Simulation summary

Au8CoEu2 (P4/mmm, no. 123) by PBE+U -> E_f -0.2 eV atom⁻¹
SnGe4Se3Te2 (R3m, no. 160) by LDA (remark: doubtful: it includes the strain energy of another functional's geometry) -> E_f -0.2 eV atom⁻¹